Within PBEsol, harmonic, orthorhombic lanthanum indium oxide (element: O) is found to have a PBEsol rms displacement of O along one axis at 298 K of 0.095 angstrom.
MgAl10O16 (R3m) was studied in r²SCAN, where its shear modulus equals 113 GPa and its Young's modulus (Y) equals 287 GPa.
Within r²SCAN, Ba4Nb2O9 (P-3c1) (remark: without LO-TO splitting) is found to have a highest-frequency Γ mode without LO–TO splitting of 730 1/cm.
Sc2GeO5 (C2/c) was studied in an optimally tuned hybrid with spin-orbit coupling, where its calculated E_g equals 7.3 eV.
Within r²SCAN, Reuss's bound at 300 K, NiSn(BO3)2 (R-3) is found to have a bulk modulus (Reuss bound) at 300 K calculated with r²SCAN of 163.1 GPa.
Within r²SCAN, the (101) surface of ZrTaOs (Imma) is found to have an E_surf of 2.7 J/m2.
Within r²SCAN, RhB (rhodium monoboride) (P-6m2) is found to have a ρ of 9.09 g/cm³, an E_coh per atom of 6.07 eV atom⁻¹ and a total density of states (TDOS) at E_F of 0.352 per eV per atom.
Within r²SCAN+rVV10, ordered Cd0.8Zn0.2Te (R3m) is found to have a κ_ph,a (300 K, r2SCAN BTE) of 3.72 W m-1 K-1, a lattice thermal cond. κ_latt ∥ b (T = 300 K, r2SCAN, Boltzmann eq.) of 3.72 W m-1 K-1, a lattice thermal conductivity along [001] at 300 K obtained by solving the BTE with r2SCAN force constants of 3.54 W m-1 K-1, a thermal-conductivity-weighted median phonon mean free path at 300 K from r2SCAN BTE calculations of 102.9 nm, an isotope-pure κ_ph at T = 300 K, averaged over directions (BTE, r2SCAN) of 3.71 W m-1 K-1 and a Γ_4ph/Γ_total of heat-carrying phonons at 300 K (r2SCAN, BTE) of 28.5 %.
Within r²SCAN, KBaBO3 (C2/m) is found to have an enthalpy of formation of -2.7 eV atom⁻¹.
InGaAl2O6 (C2/c) was studied in r²SCAN, where its ρ equals 4.79 g/cm³, its ΔE vs. competing phases equals 105 meV per atom and its E_coh per atom equals 5.47 eV atom⁻¹.
AgCd2InS4 (Pmn2_1) was studied in r²SCAN, where its ε_elec from r2SCAN equals 5.85.
Within HSE06, ordered Mg0.2Zn0.8Te (I-4) is found to have a calculated E_g^dir of 2.36 eV, a calculated band gap with SOC of 2.06 eV, a ρ of 5.13 g/cm³ and a ΔE vs. competing phases of 8 meV per atom.